Computed values

r2SCAN meta-GGA run on MgAg3Zn (space group C2/c) finished: Ag 4d PDOS at EF (states/eV/Ag atom) = 0.030, Zn 3d PDOS at EF (states/eV/Zn atom) = 0.004
r2SCAN meta-GGA run on LuAu2 (space group I4/mmm) finished: lutetium electric field gradient (Vzz) = -0.95 ×10²¹ V/m², (Vxx − Vyy)/Vzz at the Lu site = 0.00, Lu quadrupolar coupling magnitude = 80.3 MHz, highest-frequency Lu NQR line = 17.2 MHz